| formula | symmetry | case | theory | result |
|---|---|---|---|---|
| CuPd2Ta | P4/mmm | - | MACE-MPA-0 (machine-learned potential) | volume 15.2 Å³ per atom |
| W3VB8 | P6/mmm | - | DFT-PBEsol | elastic constant C33 427.5 GPa; elastic constant C44 162.9 GPa; highest zone-centre vibration of the computed cell 886.4 cm⁻¹; energy of mixing from VB2 and WB2 in the P6/mmm structure -1.394 meV/atom; Poisson's ratio (Hill average) 0.283; longitudinal speed of sound in a polycrystal 7.017 km/s |
| InSb3S6 | P21/m | - | rVV10 | lowest optical phonon at the zone centre (negative if imaginary) 23.26 cm⁻¹ |
| (010)-oriented TaAgRb2S4 surface | Fddd | t_film = 13.5 Å | DFT-r2SCAN | ionization energy 5.00 eV |
| InFe4Ta | F-43m | neutral N at an interstitial site, supercell of 24 atoms | DFT-HSE06 | net spin moment of the cell 36.03 μB; largest spin moment on one atom 2.791 μB |
| (100)-oriented CuRhMg4 surface | I422 | t_film = 6.3 Å | DFT-r2SCAN | density of states within about 0.2 eV of the Fermi level 0.413 states/eV per atom |
| Al (aluminium) | I4/mmm | vanadium at a substitutional site, 1 out of 36 | MACE-MPA-0 (machine-learned potential) | substitution energy -0.66 eV |
| YLa3Si4 | Amm2 | - | DFT-r2SCAN | bulk modulus 72 GPa |